Calculated properties

| Crystal | Space group | Case | Method | Remark | Result |
|---|---|---|---|---|---|
| monoclinic Ag$_7$Cu$_2$In$_3$ | Pm | - | GGA-PBEsol | - | density of electronic states g(E) within roughly 0.4 eV on either side of the Fermi level 0.292 states/eV per atom |
| tetragonal Al$_4$Co$_2$Ni$_3$Ti | P4mm | $\mathrm{Ge_{Al}}$ defect (site 3 of 4), 1/16 substitution | GGA-PBEsol | - | density of electronic states g(E) within roughly 0.4 eV on either side of the Fermi level 0.668 states/eV per atom |
| rhombohedral AgF$_6$Re | R-3 | - | r²SCAN | - | density of electronic states g(E) within roughly 0.4 eV on either side of the Fermi level 0.472 states/eV per atom; spin polarization P close to the Fermi level 100 % |
| tetragonal AlPt$_2$SrTi | I-4m2 | - | r²SCAN+D3(BJ) | - | density of electronic states g(E) within roughly 0.4 eV on either side of the Fermi level 0.854 states/eV per atom |
| orthorhombic AuSb | Pnma | - | BEEF-vdW | - | density of electronic states g(E) within roughly 0.4 eV on either side of the Fermi level 0.373 states/eV per atom |
| trigonal ordered Ba$_{0.5}$Sr$_{0.5}$ZnSn | P-3m1 | neutral $\mathrm{Zn_{Sn}}$ defect, calculated in a cell of 24 atoms | r²SCAN+SOC | - | density of electronic states g(E) within roughly 0.4 eV on either side of the Fermi level 0.342 states/eV per atom |
| monoclinic Ge$_2$PdPt$_5$Si | Cm | neutral $\mathrm{V_{Pt}}$ defect (site 1 of 3), calculated in a cell of 27 atoms | N12 | - | density of electronic states g(E) within roughly 0.4 eV on either side of the Fermi level 0.236 states/eV per atom |
| tetragonal Al$_2$Cu$_5$Ni | P4/mmm | neutral $\mathrm{Al_{Cu}}$ defect (next to 4 Al, 6 Cu and 2 Ni), calculated in a cell of 32 atoms | r²SCAN+rVV10 | - | density of electronic states g(E) within roughly 0.4 eV on either side of the Fermi level 0.321 states/eV per atom |
| Sc2AlSi2 | P4/mbm | neutral B interstitial, 30-atom cell | HSEsol | - | density of electronic states g(E) within roughly 0.4 eV on either side of the Fermi level 0.292 states/eV per atom |
| Ti5Pd | Cmmm | - | r²SCAN | - | density of electronic states g(E) within roughly 0.4 eV on either side of the Fermi level 1.332 states/eV per atom |
| monoclinic Se$_5$TeV$_3$ | Cm | - | rMS-RPBEl | - | density of electronic states g(E) within roughly 0.4 eV on either side of the Fermi level 0.525 states/eV per atom |
| trigonal Co$_2$Rh$_2$Ru | P3m1 | - | optB88-vdW | - | density of electronic states g(E) within roughly 0.4 eV on either side of the Fermi level 1.335 states/eV per atom; spin polarization P close to the Fermi level -8.73 %; largest atomic spin magnetic moment 1.692 Bohr magnetons |
| Zr3Cu4Ge2 | P31m | Li substituting for Cu (9-fold site), 1 in 12 | MS-PBEl | doubtful: the cell isn't fully relaxed | density of electronic states g(E) within roughly 0.4 eV on either side of the Fermi level 0.385 states/eV per atom |
| HfS$_2$Se$_2$V | - | atomically thin sheet | r²SCAN | - | density of electronic states g(E) within roughly 0.4 eV on either side of the Fermi level 0.372 states/eV per atom; spin polarization P close to the Fermi level 78.11 %; largest atomic spin magnetic moment 1.350 Bohr magnetons |
| tetragonal ordered MgIn$_{0.5}$Ga$_{0.5}$ | P4/mmm | - | r²SCAN | - | density of electronic states g(E) within roughly 0.4 eV on either side of the Fermi level 0.336 states/eV per atom |
| tetragonal CuPd$_5$Se$_8$ | I-4m2 | neutral $\mathrm{V_{Pd}}$ defect (4-fold site), calculated in a cell of 28 atoms | GGA-PBEsol | - | density of electronic states g(E) within roughly 0.4 eV on either side of the Fermi level 0.484 states/eV per atom |